First-principles data

compound; symmetry; system; theory; result; experiment
Hf₃N₄; #227; -; PBEsol; "density 10.76 g/cm³; mean distance to the nearest neighbour 2.103 Å; lattice constant a 9.004 Å; mean distance from the Hf site to its first shell of neighbours 2.155 Å"; Hf3N4 (cubic (c-Hf3N4), I-43d): density = 13.06 g/cm³
monoclinic BaBiO₃; #12; -; PBEsol; "lattice constant a 10.60 Å; lattice constant b 6.127 Å; lattice constant c 6.192 Å; density 7.976 g/cm³; mean distance to the nearest neighbour 2.258 Å; β of the conventional cell 125.3 °"; "a = 4.354 Å (perovskite, pseudo-cubic cell parameter of monoclinic crystal, powder x-ray diffraction, on the paper's own axes); BaBiO3 (orthorhombic): density = 7.88 g/cm³"
Y2Bi2AsCl; P3m1; -; r2SCAN+D3(BJ); computed band gap 0.00 eV; -
Li5Cr4CoO10; R-3m; -; PBE+U; magnetic moment 0.60 μB/atom; -
Nb₂O₁₀TaV; #8; at p = 10 GPa; r²SCAN; computed smallest direct gap 1.985 eV; -
Al4P3As; P-4m2; +1.5% biaxial strain in the (001) plane; PBE; "lattice constant a 3.993 Å; lattice constant c 10.95 Å; density 2.624 g/cm³; mean distance to the nearest neighbour 2.413 Å; shortest distance from As to its first shell of neighbours 2.466 Å; longest distance from As to its first shell of neighbours 2.466 Å"; -
CN₂Sr; #166; in the unit cell of CaCN₂; TASK; electron effective mass 0.70 m_e; -
F₇Li₂VZn; #74; -; r²SCAN; magnetic moment 0.18 μB/atom; -
Ga; Cmce; +1.2% biaxial strain in the (100) plane; PBE; lowest optical phonon at the zone centre (negative if imaginary) 73.54 cm⁻¹; -
AgCo; #187; -3.6% [11̄00] uniaxial strain; EAM (force field); volume 14.1 Å³/atom; -
Heusler MnRu2Si; Fm-3m; -1.5% biaxial strain in the (001) plane; PET-OMat-S (machine-learned potential); "energy relative to the unstrained cell 6.643 meV/atom; mean in-plane stress, positive in tension -5.557 GPa"; -
CeO₃Sr; #156; -; HSE06; computed band gap 3.45 eV; -
Cl₃NbO; #136; at p = 1.5 GPa; r2SCAN+D3(BJ); hole mass (harmonic mean over directions) 1.499 m_e; -
Zr4Al2CN; P-3m1; -; PBE; density of states within about 0.2 eV of the Fermi level 0.398 states/eV per atom; -
BiLaO₆RuSc; #146; -; CHGNet 0.3.0 (machine-learned potential); bulk modulus 112 GPa; -
InAlN2; P3m1; -0.8% biaxial strain in the (0001) plane; CHGNet 0.3.0+D3(BJ) (machine-learned potential); "energy relative to the unstrained cell 1.047 meV/atom; mean in-plane stress, positive in tension -1.498 GPa"; -